* rhombohedral HoNaSe2 (space group R-3m), carriers: electrons: PBEsol, with HSE06's band energies electron density-of-states effective mass (HSE06) 1.23 m_e